Calculated properties

| Compound | Symmetry | System | Functional | Lowest q = 0 optical phonon frequency ν_opt (minus sign if imaginary) [cm^-1] |
|---|---|---|---|---|
| La3ZnIn2 | P4/mmm | biaxial ε∥ = +2.25%, (001) plane | WC | 58.32 |